[DFT-r2SCAN] tetragonal ordered Zr0.6Ti0.4N (I4/mmm, No. 139): theoretical bandgap energy = 0.00 eV
[SCAN+rVV10] orthorhombic Ti6Ag5Au3 (Amm2, No. 38): magnetization M = 0.08 Bohr magnetons per atom